{"formula": "H2O* ⟶ OH* + H* dissociation on the mixed Ru/Si-terminated (110) facet of RuSi (CsCl type)", "xc": "r²SCAN+rVV10//rev-vdW-DF2", "remark": "the same calculation in rev-vdW-DF2 missed its lab check", "barrier height from the adsorbed reactant to the transition state [eV]": 1.02, "energy of the activated complex relative to the reactant in the gas phase [eV]": 0.45}
{"formula": "gas-phase reaction AlCl2(NMe2) → AlCl(NMe2) + Cl", "xc": "a collision-limit estimate on PBE0-D3(BJ)", "remark": "not checked against measurements", "log₁₀ of the upper-bound high-pressure-limit rate coefficient in s⁻¹ at 200 °C": -36.0, "log₁₀ of the upper-bound high-pressure-limit rate coefficient in s⁻¹ at 300 °C": -26.7, "log₁₀ of the upper-bound high-pressure-limit rate coefficient in s⁻¹ at 400 °C": -20.2}